Calculated properties

| Crystal | Symmetry | Functional | Result | experiment |
|---|---|---|---|---|
| hausmannite (Mn$_3$O$_4$) | - | HSE06 | calculated least direct gap 2.81 eV | - |
| BaMg3O4 | Pm-3m | HSE06 | calculated least direct gap 1.61 eV | - |
| Ba2 Br6 Mg1 | No. 14 | HSE06 | calculated least direct gap 5.71 eV | - |
| Ga1 Se1 Si1 | No. 166 | HSE06 | calculated least direct gap 1.59 eV; calculated band gap with spin-orbit coupling 1.57 eV | - |
| Sc2 Se4 Si1 | No. 227 | HSE06 | calculated least direct gap 0.54 eV; calculated band gap with spin-orbit coupling 0.48 eV | - |
| Cs3MgF5 | P4/mmm | HSE06 | calculated least direct gap 8.03 eV | - |
| stannite Cu$_2$CdSiTe$_4$ | - | HSE06 | calculated least direct gap 1.33 eV; calculated band gap with spin-orbit coupling 1.07 eV | - |
| monoclinic Ga$_2$S$_3$ | - | HSE06 | calculated least direct gap 2.95 eV | band gap 3.2 eV |
| MgMnGeO4 | Pnma | HSE06 | calculated least direct gap 3.46 eV; density 4.41 g/cm³ | - |
| B6 Ba6 O18 Sr1 Zr1 | No. 148 | HSE06 | calculated least direct gap 5.96 eV | - |
| Rb4CuSi2O7 | P-1 | HSE06 | calculated least direct gap 3.83 eV | - |
| Cd2 Se1 Te1 | No. 115 | HSE06 | calculated least direct gap 1.36 eV | - |